| Compound | Space group | System | Theory | Remark | Result |
|---|---|---|---|---|---|
| Ba8Ca8La8Bi7SbO48 | C2/m | - | r2SCANh | - | computed band gap 3.65 eV |
| Ruddlesden–Popper Ba3Zr2O7 | - | - | HSE06 | - | energy of formation -3.29 eV/atom |
| NaSrCaSi4O10F | P-1 | (100) surface | r²SCAN | may be polar | surface energy 1.17 J/m2 |
| Hf3InN | Cmcm | neutral Va_N defect | r²SCAN | - | change of the net moment by a vacancy 0.00 μB |
| V5Te4 | C2/m | - | r²SCAN | - | energy of formation -0.54 eV/atom |
| InAl2N3 | Cmc2_1 | - | HSE06 | - | computed band gap 3.51 eV |
| (112) K2Cu2SnTe4 surface | Ibam | - | r2SCAN+rVV10 | - | surface energy 0.28 J/m2 |
| Ag4Cd | I4/m | - | r2SCAN+rVV10 | - | shear modulus 30 GPa; Young's modulus 83 GPa |